## rhombohedral Y3Pd4 [R-3, No. 148]
DFT (LDA) results
volume: 19.3 Å³ per atom

## orthorhombic RbAuSe [Cmcm, No. 63]
MACE-MPA-0 (machine-learned potential) results
formation energy: -0.77 eV per atom

## trigonal Ca2Mg4SbBi3 [P3m1, No. 156]
hybrid DFT (HSE06) results
calculated smallest direct gap: 1.350 eV

## hexagonal WNbP2Cl2 [P-6m2, No. 187], on the lattice of WCrP2Cl2
DFT (LDA) results
density of states within about 0.2 eV of the Fermi level: 0.526 states/eV per atom